When AgCuCdGeSe3S (space group P1) is calculated with r2SCAN+rVV10, the E_mix (ref. AgCuCdGeSe4 and AgCuCdGeS4, both I-4) is 1.565 meV/atom.